Computed values

Task: estimate the HSE06 result for trigonal Ca9Sc2O12 in P-3m1, trigonal.
Answer: magnetic moment 0.00 μB/atom

Task: estimate the r2SCAN result for hexagonal TiW4C5 in P-6m2, hexagonal.
Answer: magnetic moment 0.00 μB/atom